Calculated properties

We ran HSE06 hybrid DFT on the point defect V_Pd (q = 0) in Pd2AuZn6 (P-62m, no. 189) (simulation box of 27 atoms) and found that its electronic density of states near the Fermi level (within about 0.4 eV) is 0.248 states/eV per atom.
When PtAg3 (Pm-3m) is calculated with DFT (PBEsol), the electronic density of states near the Fermi level (within about 0.4 eV) is 0.363 states/eV per atom.
We ran DFT (PBEsol) on the point defect B_i (q = 0) in Ni2AlO4 (I41/amd, no. 141) (simulation box of 28 atoms) and found that its electronic density of states near the Fermi level (within about 0.4 eV) is 0.399 states/eV per atom, its near-EF spin polarization is 12.69 %, its total magnetic moment per cell is 15.29 μB and its maximum local spin moment is 1.538 μB.
We ran r2SCAN meta-GGA on the point defect P_Se in parkerite-type Rh3Bi2Se2 (doped with 12.5% phosphorus) and found that its electronic density of states near the Fermi level (within about 0.4 eV) is 0.472 states/eV per atom.
When the point defect Bi_Sb in AuSb (R-3m, no. 166) (substituted fraction x = 1/14) is calculated with DFT (PBEsol), the electronic density of states near the Fermi level (within about 0.4 eV) is 0.439 states/eV per atom.
We ran r2SCAN meta-GGA on the point defect Mo_Cr (13-fold site) in Cr5Rh (P4/mmm, no. 123) (substituted fraction x = 1/20) (remark: doubtful) and found that its electronic density of states near the Fermi level (within about 0.4 eV) is 0.606 states/eV per atom, its near-EF spin polarization is 65.64 %, its total magnetic moment per cell is 12.45 μB and its maximum local spin moment is 2.908 μB.
We ran DFT (PBEsol) on Ni substituting for Al in Ta2AlC MAX phase (P63/mmc) (1 in 8) and found that its electronic density of states near the Fermi level (within about 0.4 eV) is 0.386 states/eV per atom.
We ran TPSS on Sn substituting for Ga in BaGa (I4/mmm) (25% Sn) (remark: doubtful: the cells may differ in a second way, such as a distortion that only some of them made, so their differences needn't come from the stated change) and found that its electronic density of states near the Fermi level (within about 0.4 eV) is 0.656 states/eV per atom.